Simulation summary

Compound	Symmetry	Method	Remark	Energy of mixing from MgFePt2 and MgMnPt2 in the P4/mmm structure [meV/atom]	Poisson's ratio (Hill average)	Longitudinal speed of sound in a polycrystal [km/s]	Transverse speed of sound in a polycrystal [km/s]	Elastic Debye temperature [K]
Mg3MnFe2Pt6	No. 65	DFT-PBEsol	not the ground state; doubtful: it relaxed to a cell whose proportions differ from the given one's by over 8%	7.162	0.302	4.434	2.362	322.0